Simulation summary

| Formula | Space group | System | Theory | Remark | Result |
|---|---|---|---|---|---|
| 2H-molybdenum disulfide | - | H-Se pair (H_i–Se_S), 2H polytype, at the measured lattice, charge 0, C1 symmetry, local vibrational mode: the 2nd highest of 3, a bend or wag of H across its bond to S | RPBE | - | vibrational frequency in the harmonic approximation 578 cm-1 |
| the gas-phase protolysis WO(NH2)F3 + NH3 → WO(NH2)2F2 + HF | - | - | ωB97X-D3(BJ) | - | length of the reacting W–F bond in the first reactant 1.86 Å; BO_Mayer(W–F) of the reacting bond in reactant 1 0.99; Hirshfeld charge q_W in reactant 1 0.94 e; second reactant's reacting H–N bond length 1.01 Å; BO_Mayer(H–N) of the reacting bond in reactant 2 1.00 |
| aqueous reaction SiF2NH(SiH2NH) (ring cluster model of silicon nitride) + HF2⁻ with Si–N cleavage at SiF2-NH | - | with 3 extra explicit water molecules and 1 M etchant, via an associative route | PBE0-D3(BJ)/SMD//B3LYP-D4 | this method missed its lab check; in ωB97M-V/SMD it lies below a neighboring minimum, so is no barrier from that side | Gibbs free energy of the first transition state (Si-F bond formation) relative to the separated reactants at 25 °C 31.6 kJ/mol |
| amorphous oxide with a metal composition of In:Ga:Zn = 3:1:1 | - | O atom (neighbours Ga at 1.90 Å (which has 4 O), In at 2.09 Å (5 O), In at 2.22 Å (6 O), In at 2.43 Å (6 O); 2.0 Å from the defect) at an O vacancy (charge +2; the missing O was bonded to 2 In and 1 Ga; nearest metals Ga at 1.7 Å, In at 2.1 Å, In at 2.3 Å, In at 3.2 Å and Ga at 3.3 Å) | r²SCAN with half a core hole | such values missed their lab check; a learned potential made the glass | O K-edge XAS onset shift vs. the same atom in the defect-free structure 0.71 eV; O K-edge XAS spectral centroid relative to that of the same atom in the absence of the defect 0.04 eV |
| V_O+H+F near the interface of amorphous HfO2 on amorphous InGaZnO4 | - | 5.7 Å deep in a-HfO2, measured from interface 1 | hybrid DFT (HSE06) | one site in one model; shallow levels aren't counted | lowest-formation-energy charge state across the whole amorphous InGaZnO4 band gap 2 e |
| atomically adsorbed chlorine on C-covered Al3Ta(110) (Al-terminated, initial C coverage 9.3 per nm²) | - | supercell area of 1.4 nm² | rev-vdW-DF2 | the surface itself rearranges; the layer rearranges into a lower form than its reference; the layer has a lower arrangement that the search missed; the search may have missed a lower arrangement of the layer; may include a further rebuilding of the surface | change in surface work function after adsorption -0.05 eV; harmonic ν_max of the adsorbate 247 cm-1 |
| Cl substituting for Al at the Σ3 (112)[1-10] symmetric tilt grain boundary of L1₂ Al3Sc | - | areal solute density 1.22 atoms/nm² | DFT (r2SCAN) | - | shortest chlorine-aluminum distance 2.64 Å; shortest chlorine-scandium distance 2.70 Å; Cl solute Bader net charge -0.99 e; Δδ_n (normal expansion, relative to clean GB) 0.10 Å |
| wurtzite GaN | P63mc | Sr on Ga's site, charge +1, spin 1, about Cs symmetry, nucleus: Ga with 4 N at 1.92 to 1.96 Å, 1.96 Å from the atom with the most spin, mean of 2 alike | hybrid DFT (HSE06) | - | C_Q(⁶⁹Ga) 23.6 MHz; EFG asymmetry parameter η 0.29; ∫(ρ↑ − ρ↓) dV over the atom's Voronoi cell -0.008 electrons; PAW-sphere s spin population of the atom -0.005 electrons; p-projected spin magnetization within the atom's PAW sphere -0.012 electrons; d-orbital spin population in the atom's PAW sphere 0.008 electrons |
| amorphous ternary oxide containing indium and zinc in a mole ratio of 1 to 5 | - | Zn atom (neighbours O at 1.95, 1.96 and 1.99 Å; nearest metal Zn at 2.86 Å; 1.96 Å from the defect) at an O vacancy with one H 2.1 Å away (charge 0; as H on metal; the missing O was bonded to 4 Zn; the metals nearest to the vacant site are Zn at 1.9 Å, Zn at 2.0 Å, Zn at 2.1 Å, Zn at 2.4 Å and Zn at 2.7 Å) | LAK on r²SCAN geometries | a learned potential made the glass; it may ionize in a larger cell; this form is never the stable one in HSE06 | integrated s spin density within the atom's PAW sphere 0.036 electrons; p-projected spin density integrated over the atomic PAW sphere 0.035 electrons; d-projected spin population within the atomic PAW sphere 0.006 electrons |
| atomic O on the Co/Si-terminated CoSi2(110) surface | - | 1.2 O atoms/nm², most stable site | BEEF-vdW on rescaled rev-vdW-DF2 geometries | the same calculation in rev-vdW-DF2 missed its lab check on pure metals | adsorption energy of O relative to H2O(g) − H2(g) (negative = exothermic) -1.21 eV |
| Mg+Mo co-substituted AlN in the zinc blende structure (cation site fractions: Mg 6.25%, Mo 2.08%) | - | stress-free, Al44Mg3MoN48 SQS supercell, one configuration | DFT (r2SCAN) | not checked against measurements | lattice constant a 4.398 Å |
| MoO(acac)* dissociation to Mo(acac)* + O* on the (110) surface of molybdenum | - | acac: acetylacetonate | harmonic transition-state theory on r²SCAN+rVV10//rev-vdW-DF2 | the same calculation in rev-vdW-DF2 missed its lab check on barriers | log10 of the forward rate coefficient in s⁻¹ at 200 °C 2.4; log10 of the forward rate coefficient in s⁻¹ at 300 °C 4.4; log10 of the forward rate coefficient in s⁻¹ at 400 °C 5.7; common logarithm of the rate constant of the back reaction in s⁻¹ per site, at 300 °C and unit coverages 6.8 |
| clean (110)-oriented In0.5Ga0.5As surface | - | O atom (bonded to C) of intact adsorbed CO, areal coverage of 0.69 per square nanometer | r²SCAN ΔSCF on r²SCAN+rVV10 geometries | not checked against measurements; the alloy is an ordered stand-in; less sure, as electrons probably drifted into a level that the hole pulls down | O 1s binding energy shift relative to O bonded to C in gas-phase CO -3.53 eV; final-state contribution to the O 1s core-level shift relative to O bonded to C in gas-phase CO -4.55 eV |
| gas-phase dissociative electron attachment e⁻ + Mg(NEt2)(OH) → Mg(OH) + NEt2⁻ | - | - | CCSD(T)//ωB97X-D3(BJ) | not checked against measurements | 0 K thermochemical limit for the reaction 2.36 eV |
| reaction 6 AlH3(N(CH3)3)(g) + WCl6(g) → W(s) + 6 AlCl(g) + 6 N(CH3)3(g) + 9 H2(g) | - | - | ωB97M-V with measured sublimation enthalpies | this method missed its lab check | heat of reaction at 298 K (ΔH) 2.37 eV |
| cubic aluminum arsenide (AlAs) | #216 | relaxed [111] tensile loading at a fixed hydrostatic pressure of 8 GPa, with the pressurized crystal as the stress and strain reference | DFT (r2SCAN) | not checked against measurements | ideal strength in tension (first peak of the true stress vs. strain curve) 24.7 GPa; nominal tensile strain at the stress maximum 22.5 % |